DFT results

Q: What does HSE06 give for WPt₂ in I4/mmm?
A: The formation energy is -0.3 eV/atom.

Q: What does revPBE0 give for CaYAsS in R3m?
A: The theoretical smallest direct gap is 2.513 eV.